compound & system & method & remark & avg. ΔBE(Ga 2p) (15 Ga sites, vs. mean Ga BE of the defect-free film) [eV] & min. ΔBE(Ga 2p) (15 Ga sites, vs. mean Ga BE of the defect-free film) [eV] & Ga 2p chemical shift with respect to the average Ga 2p binding energy in the defect-free film, highest of 15 sites where that atom is gallium [eV] & Ga 2p core-level binding energy shift relative to the Ga average in the defect-free film, averaged over the 11 sites bonded to 3 O and 1 H [eV] & Ga 2p core-level binding energy shift relative to the Ga average in the defect-free film, averaged over the 4 sites bonded to 4 O and 1 H [eV] & avg. ΔBE(In 3d) (10 In sites, vs. mean In BE of the defect-free film) [eV] \\
\hline
amorphous InGaZnO4 of low density (4.75 g/cm³) & nearest metal to an H on metal at interstitial H (charge -1) & LAK ΔSCF on r²SCAN geometries & not checked against measurements; a learned potential made the glass; without the cell's charged background, about 0.2 eV higher per unit of positive charge; some sites aren't minima in HSE06; some sites include a lasting rearrangement of the glass; most sites probably have a lower form & -0.28 & -0.77 & 0.00 & -0.29 & -0.26 & -0.18 \\